With r2SCAN meta-GGA, we obtain for the (100) surface plane of RhZn₈ (I4/mmm) (8.2 Å film) a ⟨dNN⟩ of 2.603 Å, a geometric slab thickness excluding atomic radii of 6.879 Å and a minimum nearest-neighbour distance of 2.569 Å.

Calculations on a sheet of HfTi2Te6 (P-31m) (4 layers) with r2SCAN+D3(BJ) yield a ⟨dNN⟩ of 2.789 Å, a thickness between the outermost atoms of 23.47 Å and a mean layer spacing of 6.679 Å.

Calculations on a 2D form of RhMnSe₄ (P2/m) (1 layer) with r2SCAN+rVV10 yield a ⟨dNN⟩ of 2.470 Å, a thickness between the outermost atoms of 2.911 Å, a lattice parameter along the a axis of 3.518 Å and a unit-cell parameter b of 5.931 Å.

Calculations on a (001) thin film of NiSi (about 11 Å thick, with Ir for the outermost Ni) with DFT (PBEsol) yield a ⟨dNN⟩ of 2.278 Å, a thickness between the outermost atoms of 9.998 Å and a minimum distance d_min from a substitution site to any atom in the rest of the slab of 2.370 Å.

Calculations on a 2D form of MgSn₄ZnO₆ (Cm) (1 layer) with HSE06+D3 yield a ⟨dNN⟩ of 2.053 Å, a thickness between the outermost atoms of 2.444 Å, a lattice parameter along the a axis of 5.434 Å and a unit-cell parameter b of 16.15 Å.

Calculations on the (001) surface of ε1-Cu3Ge (Pmmn) (9.0 Å film) with r2SCAN meta-GGA yield a ⟨dNN⟩ of 2.527 Å, a geometric slab thickness excluding atomic radii of 7.306 Å and a minimum nearest-neighbour distance of 2.522 Å.

Calculations on the (100) surface plane of SrCuGaN (P4/nmm) (7.5 Å film) with r2SCAN meta-GGA yield a ⟨dNN⟩ of 2.127 Å, a geometric slab thickness excluding atomic radii of 5.848 Å and a minimum nearest-neighbour distance of 1.792 Å.

With HSE06 hybrid DFT, we obtain for the (100) surface plane of AgCd₂GaS₄ (I-42m) (14.4 Å film) a ⟨dNN⟩ of 2.358 Å, a geometric slab thickness excluding atomic radii of 14.74 Å and a minimum nearest-neighbour distance of 2.212 Å.